Simulation summary

At the G0W0@r2SCAN (with r2SCAN's spin-orbit coupling added) level, hexagonal GaSe (space group P-6m2) shows a calculated least direct gap by G0W0 with spin-orbit coupling of 2.15 eV and a calculated excess of the least direct gap over the band gap by G0W0 with spin-orbit coupling of 0.00 eV.